BEEF-vdW, with its ensemble's spread gives fluorite uranium(IV) oxide a ΔEf of -3.35 eV per atom. In the lab, it shows a formation enthalpy of -270 kcal/mol (fluorite).

PBEsol gives FeLuO₃ orthoferrite a calculated energy band gap of 0.38 eV. Measurements on FeLuO3 (Pnma) find an optical gap of 2.06 eV (orthorhombic perovskite, powder, direct-transition Tauc fit, UV-vis absorbance).